adsorbate-free Ru(0001) against model SiOCH (methylated a-SiO2, 2.8 Si-bound CH3 and 1.4 OH per square nanometre), initial uptake of tricarbonyl(trimethylenemethane)ruthenium after the inhibitor (dimethylamino)trimethylsilane (100 Pa; a layer with a one-molecule gap in each cell wherever it stays, which leaves SiOCH with none), precursor at 10 Pa / transition-state theory on r²SCAN+rVV10 (no better than guessing on published processes) (remark: this method missed its lab check on sticking probabilities; first steps on ideal surfaces, not a film's selectivity; one patch of a glass that a learned potential made; the slab may have a lower form; this approach missed its lab check on selectivity; uptake on Ru(0001) may be too high; uptake on SiOCH may be too low) / log10 of the uptake rate on Ru(0001) over that on SiOCH (150 °C): 11.0